Calculated properties

Calculations on cuprite Cu2O with HSE03 yield a computed minimum direct band gap of 1.965 eV. As measured, Cu2O (Pn-3m) has a band gap of 2.17 eV (cuprite).

With PET-OMat-S (machine-learned potential), we obtain for TaSiGe2 [P-4m2] a formation energy per atom of 0.64 eV/atom.

Calculations on Ru2Al3 [#139] with DFT-PBE yield a computed band-gap energy of 0.00 eV.

Calculations on cubic LaAlO3 (-1.5% equibiaxial strain in (110)) with DFT-PBEsol yield a volumetric mass density of 6.769 g/cm^3, a mean nearest-neighbour distance of 2.020 Å, a shortest La–neighbor distance in the first coordination shell of 2.627 Å, a largest La–ligand distance in the first coordination shell of 2.689 Å and a strain along the (110) plane normal of 0.839 %. As measured, unstrained LaAlO3 (perovskite, R-3c) has a density of 6.532 g/cm³ (from unit-cell volume).

Calculations on Na2TaNbO6 [#146] with DFT-r2SCAN yield a computed minimum direct band gap of 3.112 eV.

With DFT-PBE, we obtain for CdSn2O3 [#12] (+2.4% uniaxial strain parallel to [010]) an atomic volume of 18.9 A^3/atom.

With DFT-PBEsol, we obtain for ScBi2FeO6 [#12] a mean Sc-site bond distance (CN = 6) of 2.034 Å.

Calculations on ScSr2TaO6 [#25] with DFT-PBE (remark: doubtful) yield a directional harmonic mean hole mass ⟨1/m_h*⟩⁻¹ of 1.504 m0.

Calculations on RbTl2Bi [Fm-3m] with WC+SOC yield a computed band-gap energy of 0.00 eV.

With HSE06@PBE, we obtain for SiGe [#6] (+1% equibiaxial strain in (001)) a computed band-gap energy of 0.82 eV. Measurements on Si0.5Ge0.5 (alloy, amorphous) find an optical gap of 1.43 eV (film, hydrogenated a-Si,Ge:H, about 50 at.% Ge, magnetron sputtered, Tauc plot).

Calculations on Cd2MnZnS4 [#8] with MACE-MPA-0 (machine-learned potential) yield an atomic volume of 23.6 A^3/atom.

Calculations on PAsO4 [#62] with rev-vdW-DF2 yield a CBM effective mass of 1.20 m0.

With DFT-r2SCAN, we obtain for LiPbBr3 [#221] a computed band-gap energy of 2.00 eV.

Calculations on WTiO4 [Pmmm] (+1.5% biaxial strain in the (100) plane) with DFT-r2SCAN yield a unit-cell edge length a of 2.822 Å, a lattice parameter b of 6.860 Å, a cell length c of 6.876 Å, a volumetric mass density of 7.378 g/cm^3, a mean nearest-neighbour distance of 1.979 Å and a shortest W–neighbor distance in the first coordination shell of 1.960 Å.

Calculations on Eu2TiO4 [I4/mmm] with DFT-PBE yield a net magnetization of 1.97 Bohr magnetons per atom.

With LAK, we obtain for AuAlO2 [#156] (remark: doubtful: it includes the strain energy of another functional's geometry) a formation energy per atom of -1.58 eV/atom.

With DFT-PBE, we obtain for SnSiO4 [Ima2] a computed band-gap energy of 2.35 eV.

Calculations on NaCa2Nb3O10 [#123] with MACE-MPA-0 (machine-learned potential) (remark: without LO-TO splitting) yield a highest optical phonon frequency at Γ of 918 cm⁻¹.

With DFT-PBEsol, we obtain for Sr2ZrHfO6 [#225] a CBM effective mass of 0.48 m0.

Calculations on FeSbTe4 [#10] (shear strain of +3.6% between the [010] and [001] directions) with rev-vdW-DF2 yield a DOS within ~0.2 eV of E_F of 0.579 states/eV per atom, a total energy per atom referenced to zero strain of 4.003 meV atom⁻¹ and a tangential stress of 1.326 GPa.

Calculations on Ga5Al3As2Sb6 [Pm] with DFT-PBEsol yield an atomic volume of 27.3 A^3/atom.

With DFT-r2SCAN, we obtain for In4GaAsSb4 [R-3m] a unit-cell edge length a of 4.169 Å, a cell length c of 52.30 Å, a volumetric mass density of 6.904 g/cm^3, a mean nearest-neighbour distance of 2.920 Å, a shortest Ga–neighbor distance in the first coordination shell of 2.879 Å and a largest Ga–ligand distance in the first coordination shell of 2.879 Å.

With DFT-PBE, we obtain for KAg2TaS4 [#121] a softest optical mode frequency at q = 0 (negative if unstable) of 27.54 cm⁻¹.

Calculations on a sheet of In2SbCl with RPBE (remark: doubtful) yield an electron affinity χ of 3.72 eV.